{"formula": "InSbCl6", "sg": "P312, #149", "xc": "BEEF-vdW", "electron effective mass m* [m_0]": 0.97}
{"formula": "Zn3Mg3S2Te4", "sg": "P1, #1", "xc": "rMGGAC", "electron effective mass m* [m_0]": 0.25}
{"formula": "ordered Ba0.5Sr0.25Ca0.25", "sg": "P4mm, #99", "xc": "DFT (PBEsol)", "lowest optical-branch frequency at the BZ center (negative for an imaginary mode) [cm^-1]": 56.61}
{"formula": "PdCoAs", "sg": "F-43m, #216", "xc": "SOGGA", "average DOS within approximately ±0.2 eV of the Fermi level [states/eV per atom]": 0.806, "average electron speed at the Fermi level [10⁵ m/s]": 3.116, "Hill shear modulus [GPa]": 21.19, "Young's modulus (Voigt–Reuss–Hill average) [GPa]": 61.22, "single-crystal elastic constant C11 [GPa]": 191.8, "single-crystal elastic constant C12 [GPa]": 181.4}
{"formula": "CaMgLi", "sg": "I4mm", "xc": "r2SCAN meta-GGA", "average DOS within approximately ±0.2 eV of the Fermi level [states/eV per atom]": 0.616, "average electron speed at the Fermi level [10⁵ m/s]": 5.267, "directionally averaged bare plasma frequency [eV]": 4.950, "Drude plasma frequency for light polarized in the basal plane [eV]": 5.002, "intraband plasma frequency ωp (E ∥ c) [eV]": 4.844, "orientation-averaged ρλ product [10⁻¹⁶ Ω m²]": 13.30}
{"formula": "Al4In2P3As3", "sg": "P3m1, #156", "xc": "PBE0", "calculated minimum direct energy gap [eV]": 2.422}
{"formula": "Y3MgCa2Te3Se3", "sg": "Cm, #8", "xc": "r2SCAN meta-GGA", "average DOS within approximately ±0.4 eV of the Fermi level [states/eV per atom]": 0.425, "ω_max(Γ) of the simulation cell [cm^-1]": 202.4, "formation energy referenced to the R3m phases of CaYTeSe and MgYTeSe [meV per atom]": 9.250}
{"formula": "Ca2TeF2", "sg": "I4/mmm, #139", "xc": "r2SCAN meta-GGA", "remark": "without LO-TO splitting", "top zone-centre optical mode [cm^-1]": 328}